{"formula": "Mn₃Sn", "case": "thin film exposing the (101̄0) face, ~9 Å thick, outermost Sn replaced by Pt", "xc": "HSE06", "remark": "doubtful: the result may owe much to the strain of another method's geometry", "work function [eV]": 4.39}